crystal, space group, system, method, remark, formation energy [eV]
HfSnGe₂O₈, Imm2, "neutral antisite Sn on the Ge sublattice (Sn_Ge) (site 1 of 2), 36-atom cell, from the pure elements", MS-PBEl, doubtful: it includes the strain energy of another functional's geometry, 0.2
TaIrCo6, P4/mmm, "neutral Ir-on-Ta antisite, 32-atom cell, from the pure elements", PET-OMat-S (machine-learned potential), -, 1.2
SnSi₂Ge₃, Pmm2, "neutral Si vacancy (V_Si) (next to 2 Si and 2 Sn), 24-atom cell, from the pure elements", HSE, doubtful: it includes the strain energy of another functional's geometry, 2.7
Cd₂SeTe, Cm, "neutral Te vacancy (V_Te) (site 2 of 2), 32-atom cell, from the pure elements", mBEEF, doubtful: it includes the strain energy of another functional's geometry, 2.3
V₃WAl₂C₂, P3m1, "neutral antisite vanadium on the Al sublattice (next to 6 Al, 3 V and 3 W), 32-atom cell, from the pure elements", GGA-PBEsol, -, 0.9
Ti₂Ir₂In, P4/mbm, "neutral Ti vacancy (V_Ti), 30-atom cell, from the pure elements", optB88-vdW, doubtful: it includes the strain energy of another functional's geometry, 3.5
MnNi₆Zn, P-6m2, "neutral O in an interstitial position (Oᵢ), 24-atom cell, from the pure elements", HSE, doubtful: it includes the strain energy of another functional's geometry, 0.1
Nb₂Cr₃Co, R-3m, "neutral antisite Cr on the Co sublattice (Cr_Co), 24-atom cell, from the pure elements", r²SCAN, -, 0.2
CrFe₄Rh, F-43m, "neutral Rh vacancy (V_Rh), 24-atom cell, from the pure elements", BLYP, doubtful: it includes the strain energy of another functional's geometry, 2.3
Zr₂O, P-31m, "neutral O vacancy (V_O) (site 1 of 2), 27-atom cell, Zr-rich", GGA-PBEsol, -, 0.2
Ti₆Ru₇Al₁₆, Fm-3m, "neutral antisite Al on the Ti sublattice (Al_Ti), 29-atom cell, from the pure elements", rev-vdW-DF2, doubtful: it includes the strain energy of another functional's geometry, -1.1
Hf₂GeSb, P6₃/mmc, "neutral antisite Ge on the Hf sublattice (Ge_Hf), 32-atom cell, from the pure elements", r2SCAN+SOC, doubtful: it includes the strain energy of another functional's geometry, 3.4